Calculated properties

r2SCAN meta-GGA run on CuZn2GaTe4 (I-42m, #121), Br-on-Te substitution, on 1 of 16 sublattice sites finished: energy of substitution = 0.69 eV
SG4 run on NiCu6Al (P4/mmm, #123), Ag-on-Cu substitution (next to 2 Al, 8 Cu and 2 Ni), on 1 of 24 sublattice sites (remark: doubtful: it includes the strain energy of another functional's geometry) finished: energy of substitution = 0.52 eV
DFT (PBEsol) run on Ti3SnO8 (P2, #3), As-on-O substitution (site 2 of 4), on 1 of 16 sublattice sites finished: energy of substitution = 7.19 eV
mBEEF run on SnSe (I4/mmm, #139), S-on-Se substitution, on 1 of 18 sublattice sites (remark: doubtful: it includes the strain energy of another functional's geometry) finished: energy of substitution = -0.08 eV
r²SCAN+D3(BJ) run on YSc2Rh3 (P4/mmm, #123), Au-on-Rh substitution (13-fold site), on 1 of 12 sublattice sites finished: energy of substitution = 0.45 eV
r²SCAN+rVV10 run on IrP2 (P21/c, #14), Ni-on-Ir substitution, on 1 of 12 sublattice sites finished: energy of substitution = 1.88 eV
optB88-vdW run on Ge2Si13C (Cm, #8), Sn-on-Si substitution (site 13 of 13), on 1 of 39 sublattice sites (remark: doubtful: it includes the strain energy of another functional's geometry) finished: energy of substitution = 0.71 eV
MACE-MPA-0 (machine-learned potential) run on Ru2CoAl3 (P-3m1, #164), Ag-on-Ru substitution, on 1 of 12 sublattice sites finished: energy of substitution = 1.11 eV